rev-vdW-DF2 run on α-cristobalite SiO2(101) with a single-silanol density of 4.9 nm⁻², band of the O-H stretch of weakly hydrogen-bonded OH bonded to Si (mixed with the O-H stretch of weakly hydrogen-bonded OH bonded to Hf and Si; one mode per cell) at the reacting site after the step O-HfBr3* + H → O-HfBr2* + HBr (earlier: HfBr4 binds at O-H and loses Br as HBr), 1.6 nm² per periodic cell (remark: the product may have lower forms) finished: mean length of the stretching bonds = 0.984 Å
rev-vdW-DF2 run on amorphous InGaZnO4 with 6.9 OH per nm², band of the Si-H stretch of SiH3 bonded to O (the 3rd highest in wavenumber of 3 such; one mode per cell) at the reacting site after the step O-H* + SiH3(NiPr2) → O-SiH3* + HNiPr2, 1.2 nm² cell (remark: one small patch, and a learned potential made the glass; the product may have lower forms) finished: mean length of the stretching bonds = 1.508 Å
GGA-PBEsol run on β-phase Si3N4 (0001) surface with areal densities of 6.0 NH2/nm² and 6.0 NH/nm², band of the N-H stretch of weakly hydrogen-bonded NH bonded to two Si (2 modes per cell) at the reacting site before the step N-H* + B2H6 → N-B2H5* + H2, 1.5 nm² per periodic cell finished: mean length of the stretching bonds = 1.040 Å
r²SCAN+rVV10 run on aminated monoclinic HfO2(001), with 3.8 bridging NH2 and 3.8 bridging OH per nm², band of the symmetric N-H stretch of weakly hydrogen-bonded NH2 bonded to two Hf (one mode per cell) at the reacting site after the step N-H* + MoO2Cl2 → N-MoO2Cl* + HCl, 1.1 nm² cell (remark: the product may have lower forms) finished: mean length of the stretching bonds = 1.017 Å, Cartesian force constant between the bond's two atoms (along the bond) = 39.7 eV/Å², hydrogen-bond length from H to Cl = 2.44 Å